Calculations on V<sub>Cr</sub> (q = 0) in Cr<sub>3</sub>N (space group P312, #149) (24-atom cell) with rev-vdW-DF2 yield a mean density of states in a window of roughly ±0.4 eV centred on E<sub>F</sub> of 1.011 states/eV per atom.
Calculations on a neutral Nb interstitial in Ti4NbAl5 (space group Cm) (30-atom cell) with DFT-r2SCAN (remark: doubtful: a label or description may not fit the structure that was computed) yield a mean density of states in a window of roughly ±0.4 eV centred on E<sub>F</sub> of 0.697 states/eV per atom.
Calculations on the (010) surface plane of SrAuSbTe<sub>3</sub> (space group P2<sub>1</sub>/m, #11) (11.0 Å film) with DFT-PBEsol yield an EA of 3.84 eV.
Calculations on a (001) film of Co2Pt (about 11 Å thick, with Fe for the outermost Co) with DFT-r2SCAN yield a net spin moment of 1.60 μB per atom.
With PET-MAD-S 1.6 (machine-learned potential), we obtain for a neutral Ga vacancy (site 5 of 5) in In2Ga5P2As5 (space group Cm) (42-atom cell, from the pure elements) an E<sub>f</sub> of 3.52 eV.
With PET-MAD-S 1.6 (machine-learned potential), we obtain for H<sub>N</sub> (site 2 of 2) in Al<sub>8</sub>C<sub>3</sub>N<sub>4</sub> (space group R-3m, #166) (1 in 12) a substitution energy E<sub>sub</sub> of 5.51 eV.
Calculations on the (010) surface plane of Y<sub>2</sub>CrMnO<sub>6</sub> (space group P2<sub>1</sub>/c, #14) (11.3 Å film) with HSEsol (remark: not the ground state) yield a net spin moment of 0.70 μB per atom.
With DFT-r2SCAN, we obtain for V<sub>Al</sub> (q = 0) (next to 1 As and 3 P) in ordered In<sub>0.5</sub>Al<sub>0.5</sub>P<sub>0.5</sub>As<sub>0.5</sub> (space group Cm, #8) (36-atom cell, from the pure elements) an E<sub>f</sub> of 4.95 eV.
Calculations on Ga<sub>Al</sub> in MgZr<sub>6</sub>Al (space group P4/mmm, #123) (1 in 4) with PET-OMat-S (machine-learned potential) yield a substitution energy E<sub>sub</sub> of -0.09 eV.
With PET-OMAD-S+D3(BJ) (machine-learned potential), we obtain for InAl<sub>2</sub>B<sub>2</sub>As<sub>5</sub> (space group R3m, #160) an E<sub>form</sub> of 0.09 eV per atom.
Calculations on Pt<sub>Si</sub> in CaF2-type NiSi<sub>2</sub> (1 in 32) with sX-LDA (remark: doubtful) yield a mean density of states in a window of roughly ±0.4 eV centred on E<sub>F</sub> of 0.216 states/eV per atom.
Calculations on Al<sub>Ti</sub> (q = 0) (site 1 of 2) in Al<sub>4</sub>Ti<sub>3</sub>C<sub>6</sub> (space group R-3m, #166) (52-atom cell) with BEEF-vdW yield a mean density of states in a window of roughly ±0.4 eV centred on E<sub>F</sub> of 0.189 states/eV per atom.
Calculations on Ru<sub>Ga</sub> in rock-salt GaN (1 in 16) with DFT-r2SCAN yield a total magnetic moment per cell of 1.014 μB and a maximum local spin moment of 0.664 μB.
Calculations on Au<sub>Zr</sub> (8-fold site) in Zr<sub>3</sub>GeO<sub>8</sub> (space group I-42m, #121) (1 in 6) with DFT-PBEsol (remark: doubtful: the cell isn't fully relaxed) yield a total magnetic moment per cell of 0.833 μB and a maximum local spin moment of 0.287 μB.
Calculations on the (10-10) surface plane of Mg<sub>2</sub>LaAu<sub>4</sub>Zn (space group R-3m, #166) (6.5 Å film) with MS-PBEl yield a WF of 3.43 eV.
With WC, we obtain for Te substituting for Br (next to 2 Ca) in Rb2CaBr4 (space group C2/m) (1 in 20) a total magnetic moment per cell of 1 μB and a maximum local spin moment of 0.822 μB.